DFT results

Calculations on a vacancy of O in alpha-quartz SiO2 [P3221] (charge +1, spin 1/2, about C1 symmetry, nucleus: Si with 3 O at 1.62 Å, with the most spin) with hybrid DFT (HSE06) (remark: this charge is never the stable one; the isotropic part lacks core polarization) yield a ²⁹Si A-tensor principal component of least magnitude of -1112 MHz, a median-magnitude eigenvalue of A(²⁹Si) of -1113 MHz and a ²⁹Si A-tensor eigenvalue of greatest magnitude of -1286 MHz.
With r²SCAN+rVV10, we obtain for the reaction Si-H* + HfCl4 → Si-Cl* + HfHCl3 on (0001) surface of β-Si3N4 bearing 6.0 Si-H bonds and 6.0 NH groups per square nanometer (surface cell area 1.50 nm²) a Si-Cl distance of the bond formed in the reaction, in the product geometry of 2.09 Å.
Calculations on Cu migration by the interstitial mechanism in Ta5N6 [P63/mcm] with RPBE on r²SCAN geometries (remark: not checked against measurements) yield an activation energy for migration within the (001) plane of 3.08 eV, an E_m (3D), upper bound of 8.26 eV and a highest saddle-point energy along the Cu diffusion path relative to bulk Cu of 6.04 eV.
Calculations on AlN (wurtzite), Ca content 25% and Zr content 25% of cation sites (relaxed lattice parameters and positions (zero stress), one Al24Ca12Zr12N48 SQS, no configurational averaging) with r²SCAN+rVV10 yield a mean Born effective charge of aluminum at right angles to the c axis of 2.69 e, a mean transverse (Born) effective charge Z*_T of Al for displacement and polarization along c of 2.79 e, a mean Born effective charge of calcium at right angles to the c axis of 2.20 e, a mean transverse (Born) effective charge Z*_T of Ca for displacement and polarization along c of 2.26 e, a mean Born effective charge of zirconium at right angles to the c axis of 3.80 e and a mean transverse (Born) effective charge Z*_T of Zr for displacement and polarization along c of 4.03 e.
With a collision-limit estimate on ωB97M(2)//PBE0-D3(BJ), we obtain for the gas-phase reaction ScCp2(OtBu) → ScCp2 + OtBu (remark: not checked against measurements) an upper-limit estimate of log10(k_∞ / s⁻¹) at T = 200 °C of -30.9, an upper-limit estimate of log10(k_∞ / s⁻¹) at T = 300 °C of -22.0 and an upper-limit estimate of log10(k_∞ / s⁻¹) at T = 400 °C of -15.8.
Calculations on the (0001) I3 (T2) stacking fault in InN [#186] with LDA on r²SCAN geometries (remark: not checked against measurements) yield a fault energy per unit area of 68.0 mJ/m².
Calculations on tetragonal (P42/nmc) Hf0.5Zr0.5O2 with Ce on 12.5% of the cation sites (clamped to the polar phase's (111) plane at +2% biaxial strain, in its own lowest orientation, one quasi-random Hf14Zr14Ce4O64 cell) with DFT (r2SCAN) (remark: the same calculation in r2SCAN+rVV10 missed its lab check; the tetragonal cell is distorted, and is tetragonal only on average) yield an average clamped static dielectric constant of 33.8, a static permittivity normal to the film at fixed strain, with its fourfold axis at about 55° to the film's normal of 31.4, a minimum principal value of the static relative permittivity tensor at fixed strain of 22.3, an intermediate principal static dielectric constant at constant strain of 36.9 and a maximum principal value of the clamped static dielectric tensor (constant strain) of 42.2.
With r²SCAN+rVV10, we obtain for the short-circuited WN/wz-GaN/WN heterostructure (N-terminated electrodes, all layers (0001)-oriented) (8-cation-layer film, WN electrodes (NiAs structure) strained to the film's lattice, monodomain, sharp interfaces) (remark: not checked against measurements; an electrode reconstructed) an out-of-plane electric field E_z inside the film (negative if antiparallel to P) of 0.4 MV/cm.
Calculations on the reaction CH3* + O* → CH2* + OH* on Mo(110) with harmonic transition-state theory on RPBE//rev-vdW-DF2 yield a common logarithm of the rate constant of the forward reaction in s⁻¹ per site, at 200 °C and unit coverages of -1.2, a common logarithm of the rate constant of the forward reaction in s⁻¹ per site, at 300 °C and unit coverages of 1.3, a common logarithm of the rate constant of the forward reaction in s⁻¹ per site, at 400 °C and unit coverages of 3.1 and a log10(k_rev/s⁻¹) at 300 °C, per site at unit coverages of 8.2.
Calculations on the reaction NH2NH* → NH2* + NH* on N/Ti-terminated TiN(100) with RPBE//rev-vdW-DF2 (remark: not checked against measurements) yield a ΔE_r (each adsorbed species calculated separately) of -0.97 eV.
Calculations on a Zn atom (bonded to 4 O; 3.60 Å from the defect) at an O vacancy (charge 0; the missing O was bonded to 2 In and 2 Zn; nearest metals In at 1.7 Å, Zn at 1.8 Å, In at 2.4 Å, Ga at 3.0 Å and Zn at 3.5 Å) in amorphous InGaZnO4 with HSE06 on r²SCAN geometries (remark: such values missed their lab check; a learned potential made the glass; includes a lasting rearrangement of the glass) yield a nuclear quadrupole coupling constant C_Q of ⁶⁷Zn of 11.9 MHz.
With PBEsol on r²SCAN+rVV10 geometries, we obtain for Sc dopant on the Hf site at the 180° (100) domain wall in orthorhombic Pca2_1 Hf0.5Zr0.5O2 (with the tetragonal pattern reversed and the polar layers in register, cations ordered in planes that alternate along c, charge -1, defect at (0, 0, 0) of the non-polar parent's cell, one defect per 51 Å² of wall, wall moving with oxygen crossing the cation plane) (remark: not checked against measurements) an E_b of the pristine domain wall (same wall area) of 0.116 eV.
With hybrid DFT (HSE06), we obtain for Mg_W point defect in suspended monolayer 2H-WS2 (remark: such sites, shapes and spins missed their lab check) a Mg–S bond length to the nearest neighbor (q = -1) of 2.50 Å, a Bader charge of Mg for the defect in charge state -1 of 1.68 e, a Mg–S bond length to the nearest neighbor (q = -2) of 2.49 Å and a Bader charge of Mg for the defect in charge state -2 of 1.69 e.
Calculations on the gas-phase dissociative ionization e⁻ + BCl2(NHtBu) → BCl(NHtBu)⁺ + Cl + 2 e⁻ with ωB97M-V//ωB97X-D3(BJ) (remark: not checked against measurements) yield a thermodynamic threshold energy at 0 K of 11.32 eV.
Calculations on zinc blende Al0.75Sc0.25N with B on 12.5% of the cation sites (stress-free, one quasi-random Al30Sc12B6N48 cell) with r²SCAN+rVV10 yield an average effective coordination number of Al of 4.0, an average bond length of Al of 1.900 Å, an average effective coordination number of Sc of 4.1, an average bond length of Sc of 2.080 Å, an average effective coordination number of B of 3.2 and an average bond length of B of 1.548 Å.
With ωB97M-V/SMD//B3LYP-D4, we obtain for the aqueous oxidation of the Si-Si bond of Si(SiH3)(CH3)(OH)-SiH3 (a cluster model of silicon with carbon) by HO2⁻ (3 further explicit waters, etchant at 1 mol/L, multistep oxidation) (remark: this method missed its lab check) a G_rel of the reactant complex (RC) at 25 °C, with the infinitely separated reactants set to zero of -8.9 kJ mol⁻¹, a first transition-state free energy referenced to the reactants at infinite separation (silicon–oxygen bond formation, 25 °C) of 26.8 kJ mol⁻¹, a G_rel of the intermediate (adduct, 25 °C, separated reactants as reference) of 16.7 kJ mol⁻¹, a G_rel of TS2 (Si–O formation + Si–Si scission + O–O scission + H transfer, 25 °C, zero at isolated reactants) of 24.4 kJ mol⁻¹ and a ΔG(separated reactants → product complex) at 25 °C of -542.5 kJ mol⁻¹.